At the optB88-vdW level, CoPd (space group P3m1) shows a DOS within ~0.2 eV of EF of 0.924 states/eV per atom, a mean carrier speed at the Fermi energy of 3.482 10⁵ m/s, a near-EF spin polarization of -59.38 % and a maximum spin magnetic moment on a single atom of 1.765 μ_B. As measured, CoPd (phase not stated) has an ordered moment of 1.97 μB (for Co, neutron diffraction).